Simulation summary

At the r2SCAN level, MnPt9Zn2 (P4/mmm, no. 123) shows a mean Bader charge (Mn) of 1.13 e, a mean Bader charge (Pt) of -0.31 e and a mean Bader charge (Zn) of 0.81 e.